Crystal & Space group & System & Method & Volume per atom [Å³/atom] \\
\hline
NbW3Se5Te3 & Cm & +3% biaxial strain in the (100) plane & PBE+D3(BJ) & 23 \\